bixbyite indium oxide (#206), N_O-Sn_In pair, q = +1, S = 1/2, 6-fold coordinated In site with a mean O–In distance of 2.18 Å, approximate C1 symmetry by HSE06 hybrid DFT => total spin population on the In atoms 0.00 electrons, total spin population on the N atoms 0.83 electrons, total spin population on the O atoms 0.17 electrons, total spin population on the Sn atoms -0.01 electrons